Calculated properties

## amorphous multicomponent oxide with In, Ga and Zn cations in a mole ratio of 2:3:1, O atom (bonded to 1 In and 2 Ga; 3.18 Å from the defect) at an O vacancy (charge 0; the missing O was bonded to 3 In; nearest metals In at 1.4 Å, In at 2.1 Å, In at 2.2 Å, Ga at 3.1 Å and Zn at 3.3 Å)
r2SCAN results
remark: not checked against measurements; a learned potential made the glass; with the core hole its sign may differ
initial-state O 1s core-level binding energy shift relative to the O average in the defect-free film: 0.02 eV
O 1s BE shift (initial state only, same atom, defective minus pristine): 0.16 eV

## β-CSi, iridium at the silicon position, charge +1
r2SCAN + T-matrix results
remark: not checked against measurements; the defect's scattering is probably a little low; a charged defect's resonance can depend on the cell's size
first (lowest) phonon-scattering resonance frequency, from phase shifts, whether sharp or broad: 3.5 THz

## ordered Hf0.5Zr0.5O2 (Pc), complex formed by fluorine at the oxygen position and yttrium at the zirconium position, polar orthorhombic phase, Hf and Zr in alternate (001) planes, charge 0, on the O site with 2 Zr at 2.04 to 2.16 Å and 1 Hf at 2.13 Å
r2SCAN results
Hf Bader charge (one atom, 3.0 Å from the defect center): 2.66 e
Zr Bader charge (one atom, 3.0 Å from the defect center): 2.67 e
average Bader charge of 2 O atoms 3.0 Å from the defect center: -1.32 e
average Bader charge of 2 O atoms 3.3 Å from the defect center: -1.35 e
O Bader charge (one atom, 3.4 Å from the defect center): -1.33 e
O Bader charge (one atom, 3.5 Å from the defect center): -1.34 e

## amorphous multicomponent oxide with In, Ga and Zn cations in a mole ratio of 2:1:3, Zn atom (bonded to 4 O; 3.56 Å from the defect) at an O vacancy holding two H (charge 0; as two H on metals; the missing O was bonded to 1 Ga and 3 Zn; nearest metals Zn at 1.9 Å, Zn at 2.0 Å, Zn at 2.5 Å, Ga at 3.2 Å and Zn at 3.3 Å)
HSE06 on r2SCAN geometries results
remark: such values missed their lab check; a learned potential made the glass
⁶⁷Zn quadrupolar coupling constant C_Q: 19.2 MHz